Simulation summary

1. a-HfO2 (F coverage: 6.7 nm⁻²), reaction F* + MoO2Cl2 → MoO2FCl2* (bound by one of its O in the place of that F), 1.19 nm² cell: rev-vdW-DF2//r2SCAN+rVV10 (remark: r2SCAN+rVV10 missed its lab check on barriers; a lower path may exist; includes a rearrangement of the surface; one patch of a glass that a learned potential made; the slab has a lower form) reaction barrier from the adsorbed state 1.13 eV
2. clean (100) surface of TiN, reaction Mo(cht)(CO)3 → Mo(cht)(CO)2* + CO* (Mo(cht)(CO)3 = tricarbonyl(cycloheptatriene)molybdenum) at a full inhibitor layer of acetylacetone (enol) (bound by Hacac → C5H7O2* + ½ H2; 3.4 per nm²), 1.78 nm² cell: optB88-vdW//r2SCAN+rVV10 (remark: not checked against measurements; from a constrained structure, not a true saddle; its electronic state is in doubt) reaction barrier from the adsorbed state 4.42 eV
3. Cl-covered α-cristobalite SiO2(101) (Cl coverage 4.9 nm⁻²), reaction Mo(PhEt)2 → Mo(PhEt)* + PhEt (Mo(PhEt)2 = bis(ethylbenzene)molybdenum), 1.63 nm² cell: ωB97M-V//r2SCAN+rVV10 (remark: r2SCAN+rVV10 missed its lab check on barriers; a higher saddle may lie on the way; a lower path may exist) reaction barrier from the adsorbed state 2.53 eV, apparent barrier (transition state vs. separated reactants) 1.77 eV
4. bare Ru(0001), reaction C6H17N2Si* → CH2* + C5H15N2Si* at a full inhibitor layer of bis(dimethylamino)dimethylsilane (bound by SiMe2(NMe2)2 → SiC6H17N2* + ½ H2; 1.9 per nm²), 1.57 nm² cell: r2SCAN+rVV10 (remark: this method missed its lab check on layers' densities and losses) barrier height 0.22 eV
5. Si(100)-(2×1), with one H on each dimer atom, carrying the product of Ru(chd)(CO)3 → Ru(chd)(CO)2* + CO, reaction RuH(chd)(CO)2* + H2 → RuH(chd)(CO)(H2)* + CO, 1.18 nm² cell: rev-vdW-DF2//r2SCAN+rVV10 (remark: not checked against measurements; an unconfirmed saddle; other bonds change too; the saddle may be that of another motion) reaction barrier from the adsorbed state 1.84 eV, apparent barrier (transition state vs. separated reactants) 1.77 eV
6. amorphous Si3N4 with 4.3 NH2 and 4.3 NH per nm², carrying the product of RuCpEt(CO)2 → RuC9H10O2* (with new covalent bonds), reaction Ru(C5H5)Et(CO)2* + H2 → RuH(C5H5)(CO)2* + C2H6, 1.16 nm² cell: optB88-vdW//r2SCAN+rVV10 (remark: not checked against measurements; a higher saddle may lie on the way; an approximate top, which may be no true saddle; its edge-sharing tetrahedra may be unusually reactive; one patch of a glass that a learned potential made; the adsorbed and transition states count from slightly different forms of the surface; the reference surface relaxed to a lower form; the slab has a lower form) reaction barrier from the adsorbed state 1.84 eV
7. m-ZrO2(-111) hydroxylated with 4.5 bridging OH nm⁻², reaction C2H5O* + H2 → EtOH + H* at a full inhibitor layer of ethanol (bound by EtOH + OH* → C2H5O* + H2O; 4.5 per nm²), 1.33 nm² cell: ωB97M-V//r2SCAN+rVV10 (remark: r2SCAN+rVV10 missed its lab check on layers' densities and losses) reaction barrier from the adsorbed state 1.54 eV, apparent barrier (transition state vs. separated reactants) 1.39 eV, reaction energy from the separated reactants to the adsorbed products 0.84 eV, reaction energy from the separated reactants to the separated products 2.07 eV, byproduct desorption energy, E_des 1.22 eV
8. hydroxylated wurtzite ZnO(0001), with 5.6 bridging OH per nm², reaction O-H* + MoF6 → O-MoF5* + HF (with that O pulled off the surface in the product's settled form), 1.08 nm² cell: rev-vdW-DF2//r2SCAN+rVV10 (remark: r2SCAN+rVV10 missed its lab check on barriers; includes a rearrangement of the surface; the polar slab has an unscreened field; the saddle may be that of another motion) reaction barrier from the adsorbed state 0.99 eV
9. bare Cu(111), reaction C3H4F3S* → C3H4F3* + S* at a full inhibitor layer of CF3C2H4SH (bound by CF3C2H4SH → C3H4SF3* + ½ H2; 6.1 per nm²), 1.48 nm² cell: optB88-vdW//r2SCAN+rVV10 (remark: r2SCAN+rVV10 missed its lab check on layers' densities and losses; a structure isn't fully relaxed) barrier height 1.40 eV
10. Ru(0001) surface covered by disordered RuO2 with 3.8 OH/nm² (Ru native-oxide model), reaction O-H* + Mo(NMe2)4 → O-Mo(NMe2)3* + HNMe2 (Mo(NMe2)4 = tetrakis(dimethylamido)molybdenum), 1.57 nm² cell: rev-vdW-DF2//r2SCAN+rVV10 (remark: r2SCAN+rVV10 missed its lab check on barriers; a lower path may exist; includes a change of the surface's moments; includes a rearrangement of the surface; its electronic state is in doubt; one patch of a glass that a learned potential made) reaction barrier from the adsorbed state -0.10 eV
11. Si0.5Ge0.5(100)-(2×1):H (1 H per dimer atom), reaction Si-H* + SiH3Cl → Si-Cl* + SiH4, 1.22 nm² cell: HSE06-D3(BJ)//r2SCAN+rVV10 (remark: r2SCAN+rVV10 missed its lab check on barriers; one random arrangement of the alloy) reaction barrier from the adsorbed state 1.70 eV, apparent barrier (transition state vs. separated reactants) 1.29 eV
12. bare W(110), reaction [C4H9S]* + Mo(PhEt)2 → [C4H9S]Mo(PhEt)* + PhEt (Mo(PhEt)2 = bis(ethylbenzene)molybdenum) at a full inhibitor layer of butanethiol (bound by BuSH → C4H9S* + ½ H2; 6.1 per nm²), less one molecule per cell,, 1.48 nm² cell: optB88-vdW//r2SCAN+rVV10 (remark: not checked against measurements; from a constrained structure, not a true saddle; the reference layer relaxed to a lower form) reaction barrier from the adsorbed state 5.76 eV
13. unpassivated a-Al2O3 slab without adsorbates, reaction Ru(tmm)(CO)3 → Ru(tmm)(CO)2* + CO (Ru(tmm)(CO)3 = tricarbonyl(trimethylenemethane)ruthenium), 1.11 nm² cell: r2SCAN+rVV10 (remark: this method missed its lab check on barriers; one patch of a glass that a learned potential made; the adsorbed molecule has a nearly broken bond) reaction barrier from the adsorbed state 1.41 eV